We ran r2SCAN+SOC on the (0001) surface of Rh3Pt in P63/mmc (4.4 Å film) and found that its work function is 5.30 eV. When the (001) face of cadmium oxide in Fm-3m (21.2 Å slab) is calculated with PBEsol+SOC (remark: doubtful), the work function is 5.00 eV. When the (001) face of Y2FeC2 in C2/m (22.5 Å slab) is calculated with r²SCAN (remark: doubtful), the work function is 2.26 eV. When the (0001) surface of Ag8Cu in R-3 (6.9 Å film) is calculated with r²SCAN (remark: doubtful), the work function is 4.45 eV. When the (10-10) face of Au3Bi5Sb in P31m (5.9 Å slab) is calculated with r²SCAN (remark: doubtful), the work function is 4.08 eV. When a free-standing 2D crystal of antimony phosphide in P-1 (1L nanosheet) is calculated with DFT-LDA (remark: doubtful), the work function is 4.71 eV. When the (11-20) face of BaPd2Ga in R-3m (6.6 Å slab) is calculated with HSE, the work function is 3.10 eV. When the (10-10) face of magnesium cyanamide in R-3m (6.6 Å slab) is calculated with r2SCAN+rVV10, the work function is 4.74 eV. When the (110) face of TiFeCuAl in F-43m (4.1 Å slab) is calculated with HSE, the work function is 4.13 eV. When the (100) face of CeCoGe in P4/nmm (4.1 Å slab) is calculated with BEEF-vdW, the work function is 3.13 eV. We ran HSE on the (010) face of Ti6C5O in C2/m (4.5 Å slab) and found that its work function is 4.07 eV. We ran r2SCAN+SOC on a sheet of NbSeTe in R3m (2 layers) (remark: doubtful) and found that its work function is 5.43 eV. We ran HSE on the (010) face of In4Sn5 in C2/m (9.6 Å slab) and found that its work function is 4.03 eV. We ran r²SCAN on a (10-10) surface slab of Cu7Zn2 (thickness of about 12 Å, with substitution of the outermost Cu by Ag) and found that its work function is 4.72 eV. When the (100) face of Zr2PdGe2 in P4/mbm (13.2 Å slab) is calculated with r²SCAN, the work function is 3.41 eV. When the (100) surface of Au2Zn2In in P4/mbm (11.7 Å film) is calculated with SG4, the work function is 4.42 eV.